Calculations on the (10-10) surface of V3W3Ge2 in R32 (3.9 Å film) with r2SCAN meta-GGA yield a work function Φ of 4.3 eV.
Calculations on the (110) surface of Nb2Rh3Zn in P4/mmm (6.1 Å film) with HISS yield a work function Φ of 4.6 eV.
Calculations on the (100) CaAu2GaAl surface in I-4m2 (6.2 Å thin film) with HSE06 hybrid DFT yield a work function Φ of 3.7 eV.
With DFT (PBEsol), we obtain for the (010) surface of FeNiB2 in P21/m (7.5 Å film) a work function Φ of 5.2 eV.
Calculations on the (11-20) ordered ScTe0.5Se0.5 surface in P-6m2 (7.7 Å thin film) with v2-sregTM yield a work function Φ of 3.5 eV.
With DFT (PBEsol), we obtain for a (100) film of In2Te (about 9 Å thick, with Tl for the outermost In) a work function Φ of 3.6 eV.
With DFT (PBEsol), we obtain for the (100) Sr2In3 surface in Fdd2 (11.3 Å thin film) a work function Φ of 3.1 eV.
Calculations on the (10-10) Hf2Ni4ZnIn surface in P-3m1 (10.8 Å thin film) with optPBE-vdW yield a work function Φ of 4.1 eV.
With r2SCAN+D3(BJ)-ATM, we obtain for the (110) CaLaYAg surface in P4mm (7.7 Å thin film) a work function Φ of 2.9 eV.
With DFT (PBEsol), we obtain for the (110) surface of V2MoRu3 in P4/mmm (8.2 Å film) a work function Φ of 4.7 eV.
With PBEsol+D3(BJ), we obtain for the (11-20) Cu4Al3 surface in R3m (6.8 Å thin film) a work function Φ of 4.4 eV.
With HSE06 hybrid DFT, we obtain for Al(Co) in a sheet of CoPtSe4 (on 1 of 6 sublattice sites) a work function Φ of 6.1 eV.